Pt2S3Se3Sn in P3m1 by rVV10 => isotropic shear modulus μ (Hill approximation) 26.08 GPa, aggregate Young's modulus Y (VRH) 66.05 GPa, elastic modulus C11 150.3 GPa, elastic modulus C12 45.12 GPa, elastic modulus C13 26.48 GPa
SeSn3Te2 in R32 by optPBE-vdW => mean density of states in a window of roughly ±0.2 eV centred on EF 0.343 states/eV per atom
CaCoF6 in R-3m, on the lattice of BaCoF6 by HISS => maximum local spin moment 3.685 Bohr magnetons
P2Zn in R3m, +1% biaxial strain in the (11-20) plane by r2SCAN => lattice parameter c 15.06 angstrom, crystal density 4.383 g/cm³, average nearest-neighbor distance ⟨dNN⟩ 2.427 angstrom, shortest center-to-vertex distance in the Zn coordination polyhedron 2.613 angstrom, maximum distance from Zn to its first-shell neighbors 2.710 angstrom, lattice strain perpendicular to the (11-20) planes -0.698 %; vs measured: unstrained P2Zn (β, monoclinic, P21/c): density 3.55 g/cm³
SrSi4O9 in P-6c2 by SevenNet-l3i5 (machine-learned potential) => V/N 12.2 A^3/atom
MgSeSnTe in P6_3mc, on the lattice of CdSnSeTe by GLLB-SC => harmonic mean of the directional hole effective masses 0.514 m₀
BiTeY2 in Imma by r2SCAN => V/N 30.5 A^3/atom
B3AlN2As2 in Pm by LAK (remark: doubtful: it includes the strain energy of another functional's geometry) => ΔHf -0.23 eV atom⁻¹
Al2Lu in P6/mmm by r2SCAN => mean density of states in a window of roughly ±0.2 eV centred on EF 0.342 states/eV per atom, average Fermi velocity 6.793 10⁵ m/s
ordered GeSe0.75Te0.25 in Pm, +1.6% uniaxial strain along [010], other dimensions held by evGW@r²SCAN => theoretical band-gap energy 1.22 eV
Al2B6N5P3 in P3m1, +2% uniaxial strain along [1-100] by HSE06 => theoretical direct band gap 1.657 eV, median ħω of optical transitions 8.346 eV
MgPd3 in Pmmn, at 12 GPa by PBEsol => theoretical band-gap energy 0.00 eV
AgAu3Pd4V4 in C2, -1% biaxial strain in the (001) plane by PBEsol => maximum distance from V to its first-shell neighbors 2.782 angstrom, lattice strain perpendicular to the (001) planes 0.991 %
Cd5HgO6 in C2/m by MACE-MPA-0 (machine-learned potential) => ΔHf -1.00 eV atom⁻¹
AlCd2NS2 in Cmc2_1 by HSE06 => crystal density 4.756 g/cm³, average nearest-neighbor distance ⟨dNN⟩ 2.131 angstrom, lattice constant a 11.87 angstrom, unit-cell edge length b 6.628 angstrom, lattice parameter c 5.855 angstrom, average distance from the Cd site to its first coordination shell 2.222 angstrom
AlC2Cr2Ti in P6_3/mmc, +2% uniaxial strain along [0001] by TASK => mean density of states in a window of roughly ±0.4 eV centred on EF 0.416 states/eV per atom, spin polarization ratio near the Fermi energy 29.54 %, maximum local spin moment 2.194 Bohr magnetons
COTe in R3m by TASK => theoretical band-gap energy 4.05 eV
MgSe4Sn2Sr in Cmmm by PET-OMAD-S (machine-learned potential) => isotropic shear modulus μ (Hill approximation) 25.53 GPa, aggregate Young's modulus Y (VRH) 65.77 GPa, VRH Poisson's ratio 0.288, longitudinal acoustic velocity (polycrystalline average) 3.986 km s⁻¹, vt (polycrystal) 2.174 km s⁻¹, θD from the mean sound velocity 245.1 K
Ag3La2Ni3Sr in P-62m by WC => mean density of states in a window of roughly ±0.2 eV centred on EF 0.533 states/eV per atom
Ga2Ni9Zn in P4/mmm by r2SCAN (remark: doubtful: it includes the strain energy of another functional's geometry) => ΔHf -0.23 eV atom⁻¹
AgHf3Sb2Zr3 in P-62m by PBEsol => mean density of states in a window of roughly ±0.2 eV centred on EF 0.662 states/eV per atom
BSe in R-3m, at 4 GPa by r²SCAN+D3(BJ) => V/N 14.9 A^3/atom
HfPd2Cu in P4/mmm by PET-MAD-S 1.6 (machine-learned potential) => minimum optical phonon frequency ω_min at the Γ point (imaginary modes negative) 108.0 1/cm
CuHfSn in P6_3/mmc by PET-OMat-S (machine-learned potential) => elastic modulus C44 64.52 GPa, VRH Poisson's ratio 0.294, longitudinal acoustic velocity (polycrystalline average) 4.077 km s⁻¹, vt (polycrystal) 2.204 km s⁻¹, θD from the mean sound velocity 276.9 K
ordered Mg0.25Cd0.75Te in R3m by HSE06 => V/N 34.9 A^3/atom
Mo15Se19Sn2 in R-3c, -1% biaxial strain in the (0001) plane by GFN1-xTB (tight binding) => strain energy 0.951 meV per atom, average of the two in-plane principal stresses (tension taken as positive) -0.708 GPa
CsI6RbSn in I-4m2 by PET-OMat-S (machine-learned potential) (remark: doubtful) => V/N 47.7 A^3/atom
Co4GeHfZn2 in P4/mmm by r2SCAN => crystal density 10.46 g/cm³, average nearest-neighbor distance ⟨dNN⟩ 2.483 angstrom, lattice constant a 4.030 angstrom, lattice parameter c 6.040 angstrom, ⟨dNN⟩ (Co site, 14-fold coordination) 2.686 angstrom
S2Sn in P-6m2, on the lattice of MoS2 by r²SCAN+D3(BJ) => average nearest-neighbor distance ⟨dNN⟩ 2.488 angstrom, ⟨dNN⟩ (Sn site, 6-fold coordination) 2.488 angstrom
BaBiHgNa in F-43m by SCAN0 => theoretical band-gap energy 1.76 eV
Ba6O8Sn in Fm-3m, +1.5% biaxial strain in the (001) plane by rigid-ion Morse (force field) => V/N 21.4 A^3/atom
HfPt3Zn2 in P4/mmm by r2SCAN (remark: doubtful: it relaxed to a cell whose proportions differ from the given one's by over 8%) => mean density of states in a window of roughly ±0.2 eV centred on EF 0.461 states/eV per atom